Ta5NbN6 [Cm], -0.5% biaxial strain in the (010) plane
functional: r²SCAN
longest distance from Ta to its first shell of neighbours: 2.166 Å
strain normal to the (010) plane: 0.246 %

CrN [I4/mmm]
functional: GGA-PBEsol
density of states within about 0.4 eV of the Fermi level: 0.625 states/eV per atom
largest spin moment on one atom: 2.006 μB
lab value: CrN (orthorhombic, Pnma): ordered moment = 2.4 μB (for Cr)

Li3AlAs2Mo2O14 [P-1, No. 2], -1.2% [001] uniaxial strain
functional: PBE0@PBE
calculated band gap: 5.5 eV

intermetallic Fe6CoPt [P4/mmm, No. 123]
functional: r²SCAN
density of states within about 0.2 eV of the Fermi level: 0.380 states/eV per atom
spin polarisation near the Fermi level: -33.43 %
largest spin moment on one atom: 3.146 μB

Cs2Cu3ZrF12 (cesium copper zirconium fluoride) [R-3m, No. 166]
functional: GGA-PBE
remark: doubtful
density of states within about 0.4 eV of the Fermi level: 0.329 states/eV per atom

Cr2OSCl2 [Pmm2]
functional: r²SCAN+rVV10
net magnetic moment: 1.0 μB/atom

Sr4As2O [I4/mmm, No. 139]
functional: GGA-PBE
hole mass (harmonic mean over directions): 0.351 m_e

InScNAs [P3m1, No. 156]
functional: GGA-PBE
remark: without LO-TO splitting
highest zone-center phonon frequency: 453 cm-1